DFT results

ωB97M-V/SMD//B3LYP-D4 run on aqueous cleavage of the Si-O bond of Si(OH)3-OGe(OH)3 (a cluster model of SiGe's oxide) by OH⁻ with N(CH3)4⁺, 3 further explicit waters, etchant at 1 mol/L, its parts already together, associative path (remark: this method missed its lab check) finished: gas-phase electronic energy component of the Gibbs free energy of activation at 25 °C = 41.5 kJ mol⁻¹, solvation contribution to the Gibbs free energy of activation (implicit solvent, 25 °C) = 9.9 kJ mol⁻¹, ZPE contribution to ΔG‡ at 25 °C = -8.5 kJ mol⁻¹, thermal enthalpy term in the activation free energy at 25 °C = -0.7 kJ mol⁻¹, −TΔS contribution to ΔG‡ at 25 °C = 1.7 kJ mol⁻¹
ωB97M-V/SMD//B3LYP-D4 run on the aqueous cleavage of the In-As bond of In(OH)2(H2O)-AsH2 (a cluster model of InAs) by water, 2 further explicit waters, in pure water, hydrolysis (remark: this method missed its lab check; the metal has fewer neighbors than in many solids, so may react far more easily than its film; the metal may hold too few waters; ωB97M-V's barriers on metals are below measured ones) finished: gas-phase electronic energy component of the Gibbs free energy of activation at 25 °C = 159.3 kJ mol⁻¹, solvation contribution to the Gibbs free energy of activation (implicit solvent, 25 °C) = -43.7 kJ mol⁻¹, ZPE contribution to ΔG‡ at 25 °C = -14.2 kJ mol⁻¹, thermal enthalpy term in the activation free energy at 25 °C = -2.5 kJ mol⁻¹, −TΔS contribution to ΔG‡ at 25 °C = 6.2 kJ mol⁻¹
ωB97M-V/SMD//B3LYP-D4 run on the aqueous cleavage of the Si-N bond of Si(NHSiH3)F2-NHSiH3 (a cluster model of silicon nitride) by HF2⁻ with NH4⁺, 3 further explicit waters, etchant at 1 mol/L, its parts already together, associative path (remark: this method missed its lab check; ωB97M-V's Si-N barriers are far below those from measured etch rates) finished: gas-phase electronic energy component of the Gibbs free energy of activation at 25 °C = -19.0 kJ mol⁻¹, solvation contribution to the Gibbs free energy of activation (implicit solvent, 25 °C) = 0.1 kJ mol⁻¹, ZPE contribution to ΔG‡ at 25 °C = 3.6 kJ mol⁻¹, thermal enthalpy term in the activation free energy at 25 °C = 1.9 kJ mol⁻¹, −TΔS contribution to ΔG‡ at 25 °C = 48.1 kJ mol⁻¹
ωB97M-V/SMD//B3LYP-D4 run on the aqueous cleavage of the Ge-Ge bond of Ge(GeH3)(OH)2-GeH3 (a cluster model of germanium) by OH⁻, 1 further explicit water, etchant at 1 mol/L, associative path (remark: this method missed its lab check; with so few waters the barrier may be far off; ωB97M-V's barriers for Ge and SiGe are far above those from measured etch rates) finished: gas-phase electronic energy component of the Gibbs free energy of activation at 25 °C = 21.7 kJ mol⁻¹, solvation contribution to the Gibbs free energy of activation (implicit solvent, 25 °C) = 45.5 kJ mol⁻¹, ZPE contribution to ΔG‡ at 25 °C = -14.0 kJ mol⁻¹, thermal enthalpy term in the activation free energy at 25 °C = -2.3 kJ mol⁻¹, −TΔS contribution to ΔG‡ at 25 °C = 6.4 kJ mol⁻¹
ωB97M-V/SMD//B3LYP-D4 run on aqueous H2O2/HCl oxidation of the edge Si(OH)2-Si bond on an H-terminated Si10 cage representing Si(100), 3 further explicit waters, etchant at 1 mol/L, its parts already together, multistep oxidation (remark: this method missed its lab check) finished: gas-phase electronic energy component of the Gibbs free energy of activation at 25 °C = 11.5 kJ mol⁻¹, solvation contribution to the Gibbs free energy of activation (implicit solvent, 25 °C) = 32.2 kJ mol⁻¹, ZPE contribution to ΔG‡ at 25 °C = -3.0 kJ mol⁻¹, thermal enthalpy term in the activation free energy at 25 °C = -0.6 kJ mol⁻¹, −TΔS contribution to ΔG‡ at 25 °C = 58.8 kJ mol⁻¹
ωB97M-V/SMD//B3LYP-D4 run on Si–Ge scission in SiGe by F⁻(aq) with NH4⁺(aq) (cluster model: Si(OH)3-GeH3), 3 further explicit waters, etchant at 1 mol/L, its parts already together, associative path (remark: this method missed its lab check; ωB97M-V's barriers for Ge and SiGe are far above those from measured etch rates) finished: gas-phase electronic energy component of the Gibbs free energy of activation at 25 °C = -67.8 kJ mol⁻¹, solvation contribution to the Gibbs free energy of activation (implicit solvent, 25 °C) = 31.8 kJ mol⁻¹, ZPE contribution to ΔG‡ at 25 °C = 10.8 kJ mol⁻¹, thermal enthalpy term in the activation free energy at 25 °C = -1.8 kJ mol⁻¹, −TΔS contribution to ΔG‡ at 25 °C = 59.2 kJ mol⁻¹
ωB97M-V/SMD//B3LYP-D4 run on OH⁻ attack on a GeH2(SiH3)-SiH3 cluster representing SiGe with Ge–Si bond rupture in aqueous medium, 6 further explicit waters, etchant at 1 mol/L, direct path with no adduct (remark: this method missed its lab check; ωB97M-V's barriers for Ge and SiGe are far above those from measured etch rates) finished: gas-phase electronic energy component of the Gibbs free energy of activation at 25 °C = 23.2 kJ mol⁻¹, solvation contribution to the Gibbs free energy of activation (implicit solvent, 25 °C) = 54.4 kJ mol⁻¹, ZPE contribution to ΔG‡ at 25 °C = -5.8 kJ mol⁻¹, thermal enthalpy term in the activation free energy at 25 °C = 1.5 kJ mol⁻¹, −TΔS contribution to ΔG‡ at 25 °C = 47.7 kJ mol⁻¹
ωB97M-V/SMD//B3LYP-D4 run on aqueous-phase reaction in which peroxyacetic acid oxidizes the Si–H bond of the silicon model cluster SiH2(SiH3)–H, 3 further explicit waters, etchant at 1 mol/L, one-step oxidation (remark: this method missed its lab check) finished: gas-phase electronic energy component of the Gibbs free energy of activation at 25 °C = 119.4 kJ mol⁻¹, solvation contribution to the Gibbs free energy of activation (implicit solvent, 25 °C) = -25.2 kJ mol⁻¹, ZPE contribution to ΔG‡ at 25 °C = -0.7 kJ mol⁻¹, thermal enthalpy term in the activation free energy at 25 °C = -0.3 kJ mol⁻¹, −TΔS contribution to ΔG‡ at 25 °C = 48.7 kJ mol⁻¹
ωB97M-V/SMD//B3LYP-D4 run on OH⁻ attack on a MoO2(OH)-OMoO2OH cluster representing MoO3 with Mo–O bond rupture in aqueous medium, 4 further explicit waters, etchant at 1 mol/L, hydrolysis (remark: this method missed its lab check; the metal has fewer neighbors than in many solids, so may react far more easily than its film; the metal may hold too few waters; ωB97M-V's barriers on metals are below measured ones; forms with a further bridge, which can be much lower, were left out) finished: gas-phase electronic energy component of the Gibbs free energy of activation at 25 °C = 46.4 kJ mol⁻¹, solvation contribution to the Gibbs free energy of activation (implicit solvent, 25 °C) = -1.4 kJ mol⁻¹, ZPE contribution to ΔG‡ at 25 °C = -6.4 kJ mol⁻¹, thermal enthalpy term in the activation free energy at 25 °C = 1.2 kJ mol⁻¹, −TΔS contribution to ΔG‡ at 25 °C = -1.8 kJ mol⁻¹
ωB97M-V/SMD//B3LYP-D4 run on the aqueous oxidation of the Si-Si bond of SiH(SiH3)(OH)-SiH3 (a cluster model of silicon) by H2O2 with HCl, 3 further explicit waters, etchant at 1 mol/L, its parts already together, multistep oxidation (remark: this method missed its lab check) finished: gas-phase electronic energy component of the Gibbs free energy of activation at 25 °C = 112.7 kJ mol⁻¹, solvation contribution to the Gibbs free energy of activation (implicit solvent, 25 °C) = -58.0 kJ mol⁻¹, ZPE contribution to ΔG‡ at 25 °C = -1.5 kJ mol⁻¹, thermal enthalpy term in the activation free energy at 25 °C = 3.4 kJ mol⁻¹, −TΔS contribution to ΔG‡ at 25 °C = 43.1 kJ mol⁻¹
ωB97M-V/SMD//B3LYP-D4 run on hydrolytic Si–O bond scission by water alone in aqueous SiF3-OZr(OH)3 (a molecular model of zirconium silicate), 3 further explicit waters, in pure water, associative path (remark: this method missed its lab check; the metal has fewer neighbors than in many solids, so may react far more easily than its film; the metal may hold too few waters; forms with a further bridge, which can be much lower, were left out) finished: gas-phase electronic energy component of the Gibbs free energy of activation at 25 °C = -23.8 kJ mol⁻¹, solvation contribution to the Gibbs free energy of activation (implicit solvent, 25 °C) = 72.5 kJ mol⁻¹, ZPE contribution to ΔG‡ at 25 °C = -5.8 kJ mol⁻¹, thermal enthalpy term in the activation free energy at 25 °C = -5.4 kJ mol⁻¹, −TΔS contribution to ΔG‡ at 25 °C = 11.1 kJ mol⁻¹
ωB97M-V/SMD//B3LYP-D4 run on Si–Si bond breaking by HF attack on SiH(SiH3)2-SiH3 in water (cluster model for Si), 4 further explicit waters, etchant at 1 mol/L, associative path (remark: this method missed its lab check) finished: gas-phase electronic energy component of the Gibbs free energy of activation at 25 °C = 118.2 kJ mol⁻¹, solvation contribution to the Gibbs free energy of activation (implicit solvent, 25 °C) = -45.6 kJ mol⁻¹, ZPE contribution to ΔG‡ at 25 °C = -4.7 kJ mol⁻¹, thermal enthalpy term in the activation free energy at 25 °C = 2.4 kJ mol⁻¹, −TΔS contribution to ΔG‡ at 25 °C = 49.1 kJ mol⁻¹
ωB97M-V/SMD//B3LYP-D4 run on the aqueous cleavage of the Ti-O bond of Ti(OH)3-OTi(OH)3 (a cluster model of TiO2) by HF2⁻, 1 further explicit water, etchant at 1 mol/L, a path on which the metal first binds the new group (remark: this method missed its lab check; the metal has fewer neighbors than in many solids, so may react far more easily than its film; the metal may hold too few waters; with so few waters the barrier may be far off; ωB97M-V's barriers on metals are below measured ones; forms with a further bridge, which can be much lower, were left out) finished: gas-phase electronic energy component of the Gibbs free energy of activation at 25 °C = 55.7 kJ mol⁻¹, solvation contribution to the Gibbs free energy of activation (implicit solvent, 25 °C) = -19.5 kJ mol⁻¹, ZPE contribution to ΔG‡ at 25 °C = 2.1 kJ mol⁻¹, thermal enthalpy term in the activation free energy at 25 °C = -4.3 kJ mol⁻¹, −TΔS contribution to ΔG‡ at 25 °C = 10.3 kJ mol⁻¹
ωB97M-V/SMD//B3LYP-D4 run on aqueous cleavage of the Si-H bond of SiH-H on an edge of a ten-atom cage cut from silicon and capped with H, as on a (100) face (a cluster model of silicon) by water (helped by NH3), 3 further explicit waters, etchant at 1 mol/L, associative path (remark: this method missed its lab check) finished: gas-phase electronic energy component of the Gibbs free energy of activation at 25 °C = 26.2 kJ mol⁻¹, solvation contribution to the Gibbs free energy of activation (implicit solvent, 25 °C) = 17.9 kJ mol⁻¹, ZPE contribution to ΔG‡ at 25 °C = -4.4 kJ mol⁻¹, thermal enthalpy term in the activation free energy at 25 °C = -0.1 kJ mol⁻¹, −TΔS contribution to ΔG‡ at 25 °C = 56.1 kJ mol⁻¹
ωB97M-V/SMD//B3LYP-D4 run on aqueous cleavage of the Ge-Ge bond of GeH3-GeH3 (a cluster model of germanium) by water (helped by NH3), 3 further explicit waters, etchant at 1 mol/L, direct path with no adduct (remark: this method missed its lab check; ωB97M-V's barriers for Ge and SiGe are far above those from measured etch rates) finished: gas-phase electronic energy component of the Gibbs free energy of activation at 25 °C = 98.9 kJ mol⁻¹, solvation contribution to the Gibbs free energy of activation (implicit solvent, 25 °C) = -2.8 kJ mol⁻¹, ZPE contribution to ΔG‡ at 25 °C = -7.3 kJ mol⁻¹, thermal enthalpy term in the activation free energy at 25 °C = -0.8 kJ mol⁻¹, −TΔS contribution to ΔG‡ at 25 °C = 51.0 kJ mol⁻¹
ωB97M-V/SMD//B3LYP-D4 run on aqueous Si-C hydrolysis of low-k OSG (cluster model Si(OH)3-CH3), 2 further explicit waters, in pure water, direct path with no adduct (remark: this method missed its lab check) finished: gas-phase electronic energy component of the Gibbs free energy of activation at 25 °C = 138.8 kJ mol⁻¹, solvation contribution to the Gibbs free energy of activation (implicit solvent, 25 °C) = 18.0 kJ mol⁻¹, ZPE contribution to ΔG‡ at 25 °C = 7.7 kJ mol⁻¹, thermal enthalpy term in the activation free energy at 25 °C = -8.7 kJ mol⁻¹, −TΔS contribution to ΔG‡ at 25 °C = 60.5 kJ mol⁻¹
ωB97M-V/SMD//B3LYP-D4 run on HF etching step on Si(OH)2-O in the Si(OH)2O(SiH2O)3 ring model of SiO2, cleaving its Si-O bond in water, 3 further explicit waters, etchant at 1 mol/L, associative path (remark: this method missed its lab check) finished: gas-phase electronic energy component of the Gibbs free energy of activation at 25 °C = 25.8 kJ mol⁻¹, solvation contribution to the Gibbs free energy of activation (implicit solvent, 25 °C) = -34.5 kJ mol⁻¹, ZPE contribution to ΔG‡ at 25 °C = 7.3 kJ mol⁻¹, thermal enthalpy term in the activation free energy at 25 °C = -1.8 kJ mol⁻¹
ωB97M-V/SMD//B3LYP-D4 run on Si–O bond-breaking reaction in the etching of SiO2 by aqueous HF2⁻ with NH4⁺, modeled by the Si(OSiH3)(OH)2-OH cluster, 3 further explicit waters, etchant at 1 mol/L, its parts already together, associative path (remark: this method missed its lab check) finished: gas-phase electronic energy component of the Gibbs free energy of activation at 25 °C = -34.1 kJ mol⁻¹, solvation contribution to the Gibbs free energy of activation (implicit solvent, 25 °C) = 13.3 kJ mol⁻¹, ZPE contribution to ΔG‡ at 25 °C = 9.9 kJ mol⁻¹, thermal enthalpy term in the activation free energy at 25 °C = -3.9 kJ mol⁻¹, −TΔS contribution to ΔG‡ at 25 °C = 61.1 kJ mol⁻¹
ωB97M-V/SMD//B3LYP-D4 run on H3PO4 attack on a SiH(GeH3)2-OH cluster representing SiGe with Si–O bond rupture in aqueous medium, 3 further explicit waters, etchant at 1 mol/L, direct path with no adduct (remark: this method missed its lab check) finished: gas-phase electronic energy component of the Gibbs free energy of activation at 25 °C = -73.6 kJ mol⁻¹, solvation contribution to the Gibbs free energy of activation (implicit solvent, 25 °C) = 73.8 kJ mol⁻¹, ZPE contribution to ΔG‡ at 25 °C = 1.2 kJ mol⁻¹, thermal enthalpy term in the activation free energy at 25 °C = -0.1 kJ mol⁻¹, −TΔS contribution to ΔG‡ at 25 °C = 55.5 kJ mol⁻¹
ωB97M-V/SMD//B3LYP-D4 run on aqueous-phase attack of the H2F3⁻ ion that cleaves the Si–N bond of Si(NH2)2(OH)-NH2 (a cluster representing silicon nitride), 3 further explicit waters, etchant at 1 mol/L, associative path (remark: this method missed its lab check; ωB97M-V's Si-N barriers are far below those from measured etch rates) finished: gas-phase electronic energy component of the Gibbs free energy of activation at 25 °C = 3.4 kJ mol⁻¹, solvation contribution to the Gibbs free energy of activation (implicit solvent, 25 °C) = 53.6 kJ mol⁻¹, ZPE contribution to ΔG‡ at 25 °C = -24.1 kJ mol⁻¹, thermal enthalpy term in the activation free energy at 25 °C = 3.6 kJ mol⁻¹, −TΔS contribution to ΔG‡ at 25 °C = -10.1 kJ mol⁻¹
ωB97M-V/SMD//B3LYP-D4 run on NH3-mediated hydrolytic cleavage of the silicon–hydrogen bond of Si(SiH3)F2-H (a molecular model of silicon) in water, 3 further explicit waters, etchant at 1 mol/L, associative path (remark: this method missed its lab check) finished: gas-phase electronic energy component of the Gibbs free energy of activation at 25 °C = 41.9 kJ mol⁻¹, solvation contribution to the Gibbs free energy of activation (implicit solvent, 25 °C) = 39.7 kJ mol⁻¹, ZPE contribution to ΔG‡ at 25 °C = -18.6 kJ mol⁻¹, thermal enthalpy term in the activation free energy at 25 °C = -0.6 kJ mol⁻¹, −TΔS contribution to ΔG‡ at 25 °C = 0.0 kJ mol⁻¹
ωB97M-V/SMD//B3LYP-D4 run on HF2⁻ attack on a Sc(OH)2(H2O)-OSc(OH)2(H2O) cluster representing Sc2O3 with Sc–O bond rupture in aqueous medium, 3 further explicit waters, etchant at 1 mol/L, a path on which the metal first binds the new group (remark: this method missed its lab check; the metal has fewer neighbors than in many solids, so may react far more easily than its film; the metal may hold too few waters; ωB97M-V's barriers on metals are below measured ones; forms with a further bridge, which can be much lower, were left out) finished: gas-phase electronic energy component of the Gibbs free energy of activation at 25 °C = 64.6 kJ mol⁻¹, solvation contribution to the Gibbs free energy of activation (implicit solvent, 25 °C) = -10.9 kJ mol⁻¹, ZPE contribution to ΔG‡ at 25 °C = -0.3 kJ mol⁻¹, thermal enthalpy term in the activation free energy at 25 °C = -2.2 kJ mol⁻¹, −TΔS contribution to ΔG‡ at 25 °C = 4.9 kJ mol⁻¹
ωB97M-V/SMD//B3LYP-D4 run on acid hydrolysis of the Si–Si bond in the silicon cluster model SiH2(OH)-SiH3 by H3O⁺ in aqueous solution, 3 further explicit waters, etchant at 1 mol/L, direct path with no adduct (remark: this method missed its lab check; probably too high, as the hydronium must stay beside the bond) finished: gas-phase electronic energy component of the Gibbs free energy of activation at 25 °C = 299.6 kJ mol⁻¹, solvation contribution to the Gibbs free energy of activation (implicit solvent, 25 °C) = -210.5 kJ mol⁻¹, ZPE contribution to ΔG‡ at 25 °C = 8.1 kJ mol⁻¹, thermal enthalpy term in the activation free energy at 25 °C = -5.6 kJ mol⁻¹, −TΔS contribution to ΔG‡ at 25 °C = 59.5 kJ mol⁻¹
ωB97M-V/SMD//B3LYP-D4 run on aqueous cleavage of the Si-O bond of Si(OH)3-OAs(OH)2 (a cluster model of arsenic-doped oxide) by H3PO4 with H3O⁺, 3 further explicit waters, etchant at 1 mol/L, its parts already together, associative path (remark: this method missed its lab check) finished: gas-phase electronic energy component of the Gibbs free energy of activation at 25 °C = -47.8 kJ mol⁻¹, solvation contribution to the Gibbs free energy of activation (implicit solvent, 25 °C) = 33.0 kJ mol⁻¹, ZPE contribution to ΔG‡ at 25 °C = 10.7 kJ mol⁻¹, thermal enthalpy term in the activation free energy at 25 °C = -4.1 kJ mol⁻¹, −TΔS contribution to ΔG‡ at 25 °C = 66.5 kJ mol⁻¹
ωB97M-V/SMD//B3LYP-D4 run on the aqueous cleavage of the Si-C bond of SiF3-CH2OH (a cluster model of a low-k film, as made or after a plasma) by acid hydrolysis with H3O⁺, 3 further explicit waters, etchant at 1 mol/L, associative path (remark: this method missed its lab check; probably too high, as the hydronium must stay beside the bond) finished: gas-phase electronic energy component of the Gibbs free energy of activation at 25 °C = 165.6 kJ mol⁻¹, solvation contribution to the Gibbs free energy of activation (implicit solvent, 25 °C) = -65.3 kJ mol⁻¹, ZPE contribution to ΔG‡ at 25 °C = 6.1 kJ mol⁻¹, thermal enthalpy term in the activation free energy at 25 °C = -7.8 kJ mol⁻¹, −TΔS contribution to ΔG‡ at 25 °C = 70.2 kJ mol⁻¹
ωB97M-V/SMD//B3LYP-D4 run on the aqueous cleavage of the In-P bond of In(OH)2(H2O)-PH2 (a cluster model of InP) by HF, no further explicit waters, etchant at 1 mol/L, a path on which the metal first binds the new group (remark: this method missed its lab check; the metal has fewer neighbors than in many solids, so may react far more easily than its film; the metal may hold too few waters; ωB97M-V's barriers on metals are below measured ones) finished: gas-phase electronic energy component of the Gibbs free energy of activation at 25 °C = 106.7 kJ mol⁻¹, solvation contribution to the Gibbs free energy of activation (implicit solvent, 25 °C) = 7.2 kJ mol⁻¹, ZPE contribution to ΔG‡ at 25 °C = -10.1 kJ mol⁻¹, thermal enthalpy term in the activation free energy at 25 °C = -6.3 kJ mol⁻¹, −TΔS contribution to ΔG‡ at 25 °C = 12.8 kJ mol⁻¹
ωB97M-V/SMD//B3LYP-D4 run on HF-induced splitting of SiH2(GeH3)-GeH3 (SiGe model cluster) at its Si–Ge bond with H3O⁺ as co-reactant under aqueous conditions, 3 further explicit waters, etchant at 1 mol/L, its parts already together, associative path (remark: this method missed its lab check; ωB97M-V's barriers for Ge and SiGe are far above those from measured etch rates) finished: gas-phase electronic energy component of the Gibbs free energy of activation at 25 °C = 183.1 kJ mol⁻¹, solvation contribution to the Gibbs free energy of activation (implicit solvent, 25 °C) = -119.9 kJ mol⁻¹, ZPE contribution to ΔG‡ at 25 °C = 14.3 kJ mol⁻¹, thermal enthalpy term in the activation free energy at 25 °C = 1.4 kJ mol⁻¹, −TΔS contribution to ΔG‡ at 25 °C = 49.9 kJ mol⁻¹
ωB97M-V/SMD//B3LYP-D4 run on aqueous H2O2 + HCl oxidation of the Si–H bond of SiH3-H, 3 further explicit waters, etchant at 1 mol/L, its parts already together, one-step oxidation (remark: this method missed its lab check) finished: gas-phase electronic energy component of the Gibbs free energy of activation at 25 °C = 147.9 kJ mol⁻¹, solvation contribution to the Gibbs free energy of activation (implicit solvent, 25 °C) = -42.6 kJ mol⁻¹, ZPE contribution to ΔG‡ at 25 °C = 1.6 kJ mol⁻¹, thermal enthalpy term in the activation free energy at 25 °C = -1.4 kJ mol⁻¹, −TΔS contribution to ΔG‡ at 25 °C = 42.2 kJ mol⁻¹
ωB97M-V/SMD//B3LYP-D4 run on the aqueous cleavage of the Ga-O bond of GaF2(H2O)-OGa(OH)2(H2O) (a cluster model of Ga2O3) by HF, 3 further explicit waters, etchant at 1 mol/L, a path on which the metal first binds the new group (remark: this method missed its lab check; the metal has fewer neighbors than in many solids, so may react far more easily than its film; the metal may hold too few waters; ωB97M-V's barriers on metals are below measured ones; forms with a further bridge, which can be much lower, were left out) finished: gas-phase electronic energy component of the Gibbs free energy of activation at 25 °C = 31.8 kJ mol⁻¹, solvation contribution to the Gibbs free energy of activation (implicit solvent, 25 °C) = 19.2 kJ mol⁻¹, ZPE contribution to ΔG‡ at 25 °C = -5.2 kJ mol⁻¹, −TΔS contribution to ΔG‡ at 25 °C = 0.5 kJ mol⁻¹
ωB97M-V/SMD//B3LYP-D4 run on aqueous-phase Sn–O bond breaking by the HF2⁻ anion in tin silicate modeled by the SnF3-OSi(OH)3 cluster, 3 further explicit waters, etchant at 1 mol/L, a path on which the metal first binds the new group (remark: this method missed its lab check; the metal has fewer neighbors than in many solids, so may react far more easily than its film; the metal may hold too few waters; ωB97M-V's barriers on metals are below measured ones; forms with a further bridge, which can be much lower, were left out) finished: gas-phase electronic energy component of the Gibbs free energy of activation at 25 °C = 98.8 kJ mol⁻¹, solvation contribution to the Gibbs free energy of activation (implicit solvent, 25 °C) = -40.2 kJ mol⁻¹, ZPE contribution to ΔG‡ at 25 °C = -3.6 kJ mol⁻¹, thermal enthalpy term in the activation free energy at 25 °C = 1.1 kJ mol⁻¹, −TΔS contribution to ΔG‡ at 25 °C = -3.9 kJ mol⁻¹
ωB97M-V/SMD//B3LYP-D4 run on aqueous oxidation of the Ge-Ge bond of Ge(OGeH3)(GeH3)2-GeH3 (a cluster model of germanium under its native oxide) by HO2⁻, 3 further explicit waters, etchant at 1 mol/L, multistep oxidation (remark: this method missed its lab check; ωB97M-V's barriers for Ge and SiGe are far above those from measured etch rates) finished: gas-phase electronic energy component of the Gibbs free energy of activation at 25 °C = -66.9 kJ mol⁻¹, solvation contribution to the Gibbs free energy of activation (implicit solvent, 25 °C) = 85.6 kJ mol⁻¹, ZPE contribution to ΔG‡ at 25 °C = 4.5 kJ mol⁻¹, thermal enthalpy term in the activation free energy at 25 °C = 0.5 kJ mol⁻¹, −TΔS contribution to ΔG‡ at 25 °C = 56.4 kJ mol⁻¹
ωB97M-V/SMD//B3LYP-D4 run on aqueous InCl2(H2O)-OIn(OH)2(H2O) + F⁻ reaction (In–O cleavage, In2O3 cluster model), 3 further explicit waters, etchant at 1 mol/L, a path on which the metal first binds the new group (remark: this method missed its lab check; the metal has fewer neighbors than in many solids, so may react far more easily than its film; the metal may hold too few waters; ωB97M-V's barriers on metals are below measured ones; forms with a further bridge, which can be much lower, were left out) finished: gas-phase electronic energy component of the Gibbs free energy of activation at 25 °C = 57.4 kJ mol⁻¹, solvation contribution to the Gibbs free energy of activation (implicit solvent, 25 °C) = -15.3 kJ mol⁻¹, ZPE contribution to ΔG‡ at 25 °C = -0.3 kJ mol⁻¹, thermal enthalpy term in the activation free energy at 25 °C = -1.0 kJ mol⁻¹, −TΔS contribution to ΔG‡ at 25 °C = 0.8 kJ mol⁻¹